{"compound": "pristine Ta(110)", "system": "C atom (in CH3Al; bonded to 3 H and Al) of the adsorbed product of the step AlMe2* → AlMe* + Me* (earlier: AlMe3 monomer dissociates at its bond to Me), surface coverage 0.81 nm⁻²", "method": "r²SCAN on r²SCAN+rVV10 geometries", "remark": "the product may have lower forms", "ground-state Bader charge of C [e]": -0.75}
{"compound": "hydroxyl-terminated α-Al2O3(0001) at a bridging OH coverage of 15.3 nm⁻²", "system": "C atom (in C2H5Ga; bonded to 3 H and C) of the adsorbed product of the step O-H* + O-GaEt2* → (O)2GaEt* + C2H6 (earlier: GaEt3 binds at O-H and loses Et as C2H6), surface coverage 0.73 nm⁻²", "method": "r²SCAN on r²SCAN+rVV10 geometries", "remark": "the product may have lower forms", "ground-state Bader charge of C [e]": 0.03, "q_Bader(C) with the core hole (hole charge included) [e]": -1.10, "number of electrons gained by the adsorbate on core-hole formation from Bader analysis, which overestimates the charge transfer": 0.12}
{"compound": "bare (001) surface of monoclinic ZrO2", "system": "C atom (in C5H7O2; bonded to O and 2 C; one of 2 alike) of reacted acetylacetone (enol) (split into C5H7O2 (on Zr) and H (on O)), surface coverage 0.93 nm⁻²", "method": "r²SCAN on r²SCAN+rVV10 geometries", "remark": "the surface is metastable, as it has a lower form; other products may be lower; less sure, as electrons probably drifted into a level that the hole pulls down", "q_Bader(C) with the core hole (hole charge included) [e]": -0.41, "number of electrons gained by the adsorbate on core-hole formation from Bader analysis, which overestimates the charge transfer": 0.24}
{"compound": "(101)-oriented α-cristobalite SiO2 with surface concentrations of 2.4 × 10¹⁴ OSi(CH3)3/cm² and 2.4 × 10¹⁴ OH/cm²", "system": "C atom (in a molecule with no bond to the surface; bonded to 2 C; one of 2 alike) of intact adsorbed 3-hexyne, surface coverage 0.61 nm⁻²", "method": "r²SCAN on r²SCAN+rVV10 geometries", "remark": "one of several forms of this termination; at best metastable, as a reacted form is lower", "ground-state Bader charge of C [e]": -0.01, "q_Bader(C) with the core hole (hole charge included) [e]": -1.29, "number of electrons gained by the adsorbate on core-hole formation from Bader analysis, which overestimates the charge transfer": 0.10}
{"compound": "an extra C atom in amorphous Ru70Ta30", "system": "in one cell, at the highest saddle of the easiest endless path, with nearby atoms Ru 1.98, Ru 1.98, Ru 2.04, Ru 2.09, Ta 2.21, Ta 2.55 Å away", "method": "DFT-r2SCAN", "remark": "a learned potential made the glass", "partial charge on carbon from Bader analysis [e]": -1.01, "C partial volume (approx.) [Å3]": 5.9, "maximum atomic displacement in the host (occurring for Ta) [angstrom]": 0.36}
{"compound": "Ru(0001) with 1 ML of H in fcc sites", "system": "C atom (in a molecule with no bond to the surface; bonded to N and 2 C; C-N 1.36 Å, C-C 1.40 to 1.41 Å) of intact adsorbed benzotriazole, surface coverage 0.99 nm⁻²", "method": "r²SCAN on r²SCAN+rVV10 geometries", "ground-state Bader charge of C [e]": 0.27}
{"compound": "pristine Co(0001)", "system": "C atom (in C2H5; bonded to 3 H and C, and to Co of the surface) of the adsorbed product of the step ZnEt2 → ZnEt* + Et*, surface coverage 1.19 nm⁻²", "method": "r²SCAN on r²SCAN+rVV10 geometries", "remark": "the product may have lower forms", "ground-state Bader charge of C [e]": -0.02, "q_Bader(C) with the core hole (hole charge included) [e]": -1.10, "number of electrons gained by the adsorbate on core-hole formation from Bader analysis, which overestimates the charge transfer": 0.57}
{"compound": "clean h-La2O3(0001) surface", "system": "C atom (bonded to 3 H and Si; one of 3 alike) of intact adsorbed SiMe3(NMe2), surface coverage 0.83 nm⁻²", "method": "r²SCAN on r²SCAN+rVV10 geometries", "remark": "a little less sure, as it converged slowly", "q_Bader(C) with the core hole (hole charge included) [e]": -1.43, "number of electrons gained by the adsorbate on core-hole formation from Bader analysis, which overestimates the charge transfer": 0.10}
{"compound": "pristine Mo(110)", "system": "C atom (bonded to 3 C, and to Mo of the surface) of intact adsorbed Ru(EtCp)2, surface coverage 0.89 nm⁻²", "method": "r²SCAN on r²SCAN+rVV10 geometries", "remark": "partly dissociated, with a bond stretched by over 18%", "ground-state Bader charge of C [e]": -0.20, "q_Bader(C) with the core hole (hole charge included) [e]": -1.19, "number of electrons gained by the adsorbate on core-hole formation from Bader analysis, which overestimates the charge transfer": 0.89}
{"compound": "fluorinated hexagonal (wurtzite) ZnO(10-10) with a surface F density of 11.9 nm⁻²", "system": "C atom (bonded to 3 H and N; one of 2 alike) of intact adsorbed SiMe3(NMe2), surface coverage 0.75 nm⁻²", "method": "r²SCAN on r²SCAN+rVV10 geometries", "remark": "the surface is metastable, as it has a lower form; a bond of the surface opens", "ground-state Bader charge of C [e]": 0.23, "q_Bader(C) with the core hole (hole charge included) [e]": -0.82, "number of electrons gained by the adsorbate on core-hole formation from Bader analysis, which overestimates the charge transfer": 0.11, "spread of initial-state C 1s binding-energy shifts over like sites (maximum minus minimum) [eV]": 0.19}
{"compound": "clean surface of InGaZnO4 in the amorphous phase", "system": "C atom (in C4H12HfN2; bonded to 3 H and N; one of 4 alike) of the adsorbed product of the step Hf(NMe2)3* → Hf(NMe2)2* + NMe2* (earlier: Hf(NMe2)4 dissociates at its bond to NMe2), surface coverage 0.86 nm⁻²", "method": "r²SCAN on r²SCAN+rVV10 geometries", "remark": "one small patch, and a learned potential made the glass; the product may have lower forms", "ground-state Bader charge of C [e]": 0.40, "q_Bader(C) with the core hole (hole charge included) [e]": -0.74, "number of electrons gained by the adsorbate on core-hole formation from Bader analysis, which overestimates the charge transfer": 0.21, "spread of initial-state C 1s binding-energy shifts over like sites (maximum minus minimum) [eV]": 0.77}
{"compound": "Ru1 Ti1", "space_group": "Pm-3m, cubic", "system": "C interstitial, most stable position, C coordination: 2 Ru + 4 Ti", "method": "DFT-r2SCAN", "q_Bader(C) [e]": -1.48, "carbon atomic volume V from Bader partitioning [Å3]": 9.3}
{"compound": "0.25 ML O(fcc)/Ir(111)-(2×2)", "system": "C atom (bonded to O and Co; one of 4 alike) of intact adsorbed dicobalt hexacarbonyl tert-butylacetylene, surface coverage 0.98 nm⁻²", "method": "r²SCAN on r²SCAN+rVV10 geometries", "remark": "at best metastable, as a reacted form is lower", "ground-state Bader charge of C [e]": 1.01, "spread of initial-state C 1s binding-energy shifts over like sites (maximum minus minimum) [eV]": 0.09}
{"compound": "bare anatase TiO2(101)", "system": "C atom (bonded to H and 2 C; one of 2 alike) of intact adsorbed thiophene, coverage 0.86 per nm²", "method": "r²SCAN on r²SCAN+rVV10 geometries", "ground-state Bader charge of C [e]": 0.10, "q_Bader(C) with the core hole (hole charge included) [e]": -1.20, "number of electrons gained by the adsorbate on core-hole formation from Bader analysis, which overestimates the charge transfer": 0.11}
{"compound": "additional C atom in a-TaC", "system": "one amorphous cell, energetically most favourable site, Ta 2.04 Å, Ta 2.11 Å, Ta 2.23 Å, Ta 2.25 Å, Ta 2.28 Å nearby", "method": "DFT-r2SCAN", "remark": "a learned potential made the glass", "partial charge on carbon from Bader analysis [e]": -1.76, "C partial volume (approx.) [Å3]": 3.9, "maximum atomic displacement in the host (occurring for C) [angstrom]": 0.40}
{"compound": "clean GaN(10-10) surface", "system": "C atom (in C2H5; bonded to 2 H and C, and to Ga of the surface; one of 2 alike) of reacted AlEt3 (split into C2H5Al (on Ga and N) and 2 × C2H5 (on Ga)), surface coverage 1.01 nm⁻²", "method": "r²SCAN on r²SCAN+rVV10 geometries", "remark": "other products may be lower", "ground-state Bader charge of C [e]": -0.35, "q_Bader(C) with the core hole (hole charge included) [e]": -1.16, "number of electrons gained by the adsorbate on core-hole formation from Bader analysis, which overestimates the charge transfer": 0.38, "spread of initial-state C 1s binding-energy shifts over like sites (maximum minus minimum) [eV]": 0.12}